{"formula": "antipolar orthorhombic (Pbca) HfO2 with Er on 6.25% of the cation sites and compensating vacancies on 1.56% of the O sites", "case": "clamped to the polar phase's (001) plane at -2% biaxial strain, in its own lowest orientation, one quasi-random Hf30Er2O63 cell", "xc": "r2SCAN+rVV10", "ECN of Er": 6.9, "average bond length of Er [Å]": 2.275, "ECN of Hf": 6.6, "average bond length of Hf [Å]": 2.126, "ECN of O": 3.4, "average bond length of O [Å]": 2.131}